Within r²SCAN, interstitial Ar in bixbyite In2O3 (Ia-3) (in the lowest form on its migration path) (remark: not checked against measurements) is found to have a defect relaxation volume for q = 0 of 21.4 Å3.
Within HSE, P on Ge's site next to a vacancy of Si in zinc-blende SiGe (F-43m) (an ordered alloy, in its lowest form at each charge) (remark: not checked against measurements) is found to have a defect relaxation volume for q = 0 of -18.0 Å3, a lowest (most negative or least positive) strain derivative of the formation energy among defect orientations, (001) biaxial tension, q = 0 of 81 meV/%, a biaxial strain coefficient of the defect formation energy ((001) plane, tensile positive), highest value over all orientations, charge state 0 of 207 meV/%, a rate of change of the formation energy with uniaxial-stress tensile strain along [110], q = 0, lowest value over orientations of -3 meV/% and a dE_f/dε for uniaxial stress ∥ [110] (ε > 0 in tension, q = 0, max. over orientations) of 202 meV/%.
Within HSE, a B<sub>Si</sub>-Co<sub>i</sub> pair in Si (lowest-energy structure taken separately for each charge) is found to have a defect relaxation volume for q = 0 of -12.9 Å3, a dE_f/dε for biaxial strain in the (001) plane, tension positive, q = 0 of 99 meV/%, a rate of change of the formation energy with uniaxial-stress tensile strain along [110], q = 0, lowest value over orientations of 35 meV/% and a dE_f/dε for uniaxial stress ∥ [110] (ε > 0 in tension, q = 0, max. over orientations) of 58 meV/%.
Within r²SCAN, a vacancy of O next to a vacancy of O in monoclinic HfO2 (P21/c) (in its lowest form at each charge) (remark: the pair may not be bound; not checked against measurements) is found to have a trace of the relaxation volume tensor for q = +4, E<sub>F</sub> at the VBM of 5.1 Å3, a relaxation volume of the defect with charge +4, electron chemical potential at the CBM of 8.5 Å3, a rate of change of the formation energy with equibiaxial tensile strain in (001), charge +4, Fermi level at the top of the valence band of 26 meV/% and a slope of defect formation energy vs. tensile strain, uniaxial stress along [100], charge +4, Fermi level at the valence band edge of 74 meV/%.